Computed values

HSE06 at r2SCAN's lattice run on bixbyite yttria, Zr_Y–Hᵢ pair, defect charge -1, C1 point symmetry finished: mean separation of the defect's hydrogen atom from 4 neighbouring yttrium atoms = 2.309 Å